Simulation summary

At the r2SCAN meta-GGA level, Ga$_{4}$BeIr$_{5}$ (P4/mmm) shows a plasma frequency of 4.99 eV, a rms Fermi velocity of 9.74 ×10⁵ m/s, a resistivity times mean free path of 20.4 ×10⁻¹⁶ Ω m², a lowest plasma frequency of 4.46 eV, a highest plasma frequency of 5.24 eV and a resistivity times mean free path along best axis of 18.2 ×10⁻¹⁶ Ω m².
At the r2SCAN meta-GGA level, SnGaCo (C2/m) shows a plasma frequency of 3.16 eV, a rms Fermi velocity of 4.30 ×10⁵ m/s, a resistivity times mean free path of 22.3 ×10⁻¹⁶ Ω m², a lowest plasma frequency of 2.20 eV, a highest plasma frequency of 3.98 eV and a resistivity times mean free path along best axis of 14.8 ×10⁻¹⁶ Ω m².
According to r2SCAN meta-GGA, Al$_{3}$In$_{2}$PdY$_{3}$ (P$\bar{6}$2m) has a plasma frequency of 2.84 eV, a rms Fermi velocity of 4.90 ×10⁵ m/s, a resistivity times mean free path of 31.4 ×10⁻¹⁶ Ω m², a lowest plasma frequency of 2.34 eV, a highest plasma frequency of 3.06 eV and a resistivity times mean free path along best axis of 28.5 ×10⁻¹⁶ Ω m².
According to r2SCAN meta-GGA, Mo$_{4}$W (C2/m) has a plasma frequency of 7.89 eV, a rms Fermi velocity of 8.60 ×10⁵ m/s, a resistivity times mean free path of 7.19 ×10⁻¹⁶ Ω m², a lowest plasma frequency of 7.62 eV, a highest plasma frequency of 8.15 eV and a resistivity times mean free path along best axis of 6.64 ×10⁻¹⁶ Ω m².
At the r2SCAN+rVV10 level, ScYTe$_{2}$ (P$\bar{3}$m1) shows a plasma frequency of 3.20 eV, a rms Fermi velocity of 4.06 ×10⁵ m/s, a resistivity times mean free path of 20.8 ×10⁻¹⁶ Ω m², a lowest plasma frequency of 2.90 eV, a highest plasma frequency of 3.74 eV and a resistivity times mean free path along best axis of 15.6 ×10⁻¹⁶ Ω m².
At the r2SCAN meta-GGA level, Sn$_{2}$Pt$_{2}$AcLi (P$\bar{3}$m1) shows a plasma frequency of 4.93 eV, a rms Fermi velocity of 6.22 ×10⁵ m/s, a resistivity times mean free path of 14.1 ×10⁻¹⁶ Ω m², a lowest plasma frequency of 2.55 eV, a highest plasma frequency of 5.76 eV and a resistivity times mean free path along best axis of 11.0 ×10⁻¹⁶ Ω m².
According to r2SCAN meta-GGA, CrCoP (P-62m) has a plasma frequency of 1.46 eV, a rms Fermi velocity of 1.18 ×10⁵ m/s, a resistivity times mean free path of 31.3 ×10⁻¹⁶ Ω m², a lowest plasma frequency of 1.43 eV, a highest plasma frequency of 1.50 eV and a resistivity times mean free path along best axis of 27.2 ×10⁻¹⁶ Ω m².
At the r2SCAN+rVV10 level, Bi$_{3}$Y$_{6}$SbSe$_{2}$ (C2/m) shows a plasma frequency of 3.61 eV, a rms Fermi velocity of 6.79 ×10⁵ m/s, a resistivity times mean free path of 26.1 ×10⁻¹⁶ Ω m², a lowest plasma frequency of 3.34 eV, a highest plasma frequency of 3.76 eV and a resistivity times mean free path along best axis of 24.2 ×10⁻¹⁶ Ω m².
According to r2SCAN+rVV10, AuCa$_{2}$Te (Cmcm) has a plasma frequency of 3.10 eV, a rms Fermi velocity of 5.07 ×10⁵ m/s, a resistivity times mean free path of 30.4 ×10⁻¹⁶ Ω m², a lowest plasma frequency of 0.91 eV, a highest plasma frequency of 3.92 eV and a resistivity times mean free path along best axis of 18.8 ×10⁻¹⁶ Ω m².
According to r2SCAN meta-GGA, AgAu5Zn6 (Cmmm) has a plasma frequency of 8.49 eV, a rms Fermi velocity of 13.6 ×10⁵ m/s, a resistivity times mean free path of 9.57 ×10⁻¹⁶ Ω m², a lowest plasma frequency of 8.30 eV, a highest plasma frequency of 8.75 eV and a resistivity times mean free path along best axis of 9.07 ×10⁻¹⁶ Ω m².
According to r2SCAN meta-GGA, Ir$_{6}$RuCr (P4/mmm) has a plasma frequency of 6.44 eV, a rms Fermi velocity of 5.36 ×10⁵ m/s, a resistivity times mean free path of 6.97 ×10⁻¹⁶ Ω m², a lowest plasma frequency of 6.03 eV, a highest plasma frequency of 6.63 eV and a resistivity times mean free path along best axis of 6.71 ×10⁻¹⁶ Ω m².
According to r2SCAN meta-GGA, Co$_{4}$TbB$_{4}$ (P4$_{2}$/nmc) has a plasma frequency of 2.20 eV, a rms Fermi velocity of 2.16 ×10⁵ m/s, a resistivity times mean free path of 24.8 ×10⁻¹⁶ Ω m², a lowest plasma frequency of 1.43 eV, a highest plasma frequency of 2.50 eV and a resistivity times mean free path along best axis of 20.1 ×10⁻¹⁶ Ω m².
At the r2SCAN meta-GGA level, Pt$_{4}$BaSi$_{4}$ (I4/m) shows a plasma frequency of 2.49 eV, a rms Fermi velocity of 4.38 ×10⁵ m/s, a resistivity times mean free path of 38.9 ×10⁻¹⁶ Ω m², a lowest plasma frequency of 2.40 eV, a highest plasma frequency of 2.65 eV and a resistivity times mean free path along best axis of 35.6 ×10⁻¹⁶ Ω m².
According to r2SCAN meta-GGA, In$_{3}$AuMg$_{6}$ (P2$_{1}$/m) has a plasma frequency of 5.95 eV, a rms Fermi velocity of 8.92 ×10⁵ m/s, a resistivity times mean free path of 13.2 ×10⁻¹⁶ Ω m², a lowest plasma frequency of 5.38 eV, a highest plasma frequency of 6.62 eV and a resistivity times mean free path along best axis of 11.2 ×10⁻¹⁶ Ω m².
At the r2SCAN meta-GGA level, AlAgLa$_{3}$ (C2/m) shows a plasma frequency of 2.26 eV, a rms Fermi velocity of 2.54 ×10⁵ m/s, a resistivity times mean free path of 26.3 ×10⁻¹⁶ Ω m², a lowest plasma frequency of 2.01 eV, a highest plasma frequency of 2.44 eV and a resistivity times mean free path along best axis of 23.6 ×10⁻¹⁶ Ω m².
According to r2SCAN meta-GGA, YRh2GeSi (I4mm) has a plasma frequency of 4.19 eV, a rms Fermi velocity of 4.80 ×10⁵ m/s, a resistivity times mean free path of 15.8 ×10⁻¹⁶ Ω m², a lowest plasma frequency of 3.58 eV, a highest plasma frequency of 5.19 eV and a resistivity times mean free path along best axis of 11.2 ×10⁻¹⁶ Ω m².